DFT results

formula & case & theory & remark & result \\
\hline
the reaction NbF3* → NbF2* + F* on Si-terminated NbSi2(10-12) & - & RPBE//rev-vdW-DF2 & this method puts whole depositions too far uphill; the surface itself rearranges & Δ$_{r}$E for separately adsorbed species -0.20 eV \\
reaction TiI4* + SiI3* → TiI3* + SiI4* on Si-terminated C49-TiSi2(021) (axes a < c < b) & - & RPBE//rev-vdW-DF2 & this method puts whole depositions too far uphill; the surface itself rearranges; an adsorbate has partly split & Δ$_{r}$E for separately adsorbed species 0.30 eV \\
CH$_{3}$C(O)CHC(CH$_{2}$)O ligand loss from adsorbed Co(CH$_{3}$C(O)CHC(CH$_{2}$)O)(acac) giving surface-bound Co(acac) and CH$_{3}$C(O)CHC(CH$_{2}$)O species on CoSi(100) (Co/Si-terminated) & acac: acetylacetonate & r²SCAN+rVV10//rev-vdW-DF2 & this method puts whole depositions too far uphill; the energy of spin polarization is rev-vdW-DF2's; the slab's lower magnetic state isn't used & Δ$_{r}$E for separately adsorbed species -0.60 eV \\
reaction Ru(Cp)* → Ru(cyclo[CCHCHCHCH])* + H* on Ru(0001) precovered with 3.9 O per nm² & 1.02 nm² cell & r²SCAN+rVV10//rev-vdW-DF2 & this method puts whole depositions too far uphill & Δ$_{r}$E for separately adsorbed species 0.58 eV \\
scission of chemisorbed SiHI$_{3}$ into adsorbed SiHI$_{2}$ and adsorbed I on CsCl-type RuSi(110) with Ru/Si termination & - & optB88-vdW//rev-vdW-DF2 & not checked against measurements & Δ$_{r}$E for separately adsorbed species -1.83 eV \\
the reaction SiBrN(CH3)2* → N(CH3)2* + SiBr* on Si-terminated tetragonal WSi2(112) & - & RPBE//rev-vdW-DF2 & not checked against measurements & Δ$_{r}$E for separately adsorbed species -0.34 eV \\
amorphous SiO2 with 4.1 OH per nm², carrying the product of O-H* + Mo(C6H6)2 → O-Mo(C6H6)(C6H6·H)* & reaction Mo(C6H6)(C6H6·H)* + H2 → Mo(C6H6·H)(H2)* + C6H6 (with further changes of bonds, with the co-reactant's H-H bond parted), 1.45 nm² cell & r²SCAN+rVV10 & not checked against measurements; one patch of a glass that a learned potential made; other bonds change too; the precursor's own reaction is doubtful; the slab has a lower form & ΔE$_{rxn}$ (separated reactants → separated products) 1.17 eV \\
organosilicate glass (SiCOH) with CH3/Si = 1 (Si$_{22}$C$_{22}$O$_{33}$H$_{66}$ model) & reaction Si-O + NH3 → Si-NH2 + H-O of one molecule with one Si-O bond, mean over 3 typical bonds & PBE0-D3(BJ) on r²SCAN+rVV10 geometries & the same calculation in r2SCAN+rVV10 missed its lab check on reaction energies; the glass is a bond-switching model & product-state energy with the free molecule plus empty glass as the zero of energy (negative = more stable) 0.51 eV \\